Computed values

hydroxylated α-Al2O3(0001), with 15.3 bridging OH per nm², loss peak (mostly the antisymmetric deformation of CH3 bonded to Si) in the infrared difference spectrum (after less before, reacting groups only, field normal to the surface, 20 cm-1 line width) of the step O-SiMe3* + Al2Me6 → O-Al2Me5* + SiMe4 (earlier: SiMe3(NMe2) binds at O-H and loses NMe2 as HNMe2), 1.4 nm² cell; r2SCAN+rVV10 (remark: not checked against measurements; the product may have lower forms); infrared intensity lost (per cell, as that of one line of the same height) 9.0 km/mol
(101) surface of α-cristobalite SiO2 with 4.9 Q³ silanols/nm², loss peak (mostly the O-H stretch of weakly hydrogen-bonded OH bonded to Si) in the infrared difference spectrum (after less before, reacting groups only, field normal to the surface, 20 cm-1 line width) of the step O-HfCl3* + NH3 → O-HfCl2(NH2)* + HCl (earlier: HfCl4 binds at O-H and loses Cl as HCl), 1.6 nm² per periodic cell; r2SCAN+rVV10 (remark: not checked against measurements; the product may have lower forms); infrared intensity lost (per cell, as that of one line of the same height) 2.7 km/mol